formula & symmetry & theory & strong optical absorption onset E$_{onset}$ at 10 μm⁻¹ [eV] & reflectance (589 nm) [%] & refractive index at 589 nm & k (589 nm) & refractive index at 193 nm & k (193 nm) \\
\hline
KAsF4 & C2 & r²SCAN & 5.529 & 4.485 & 1.537 & 0.000 & 1.608 & 0.159 \\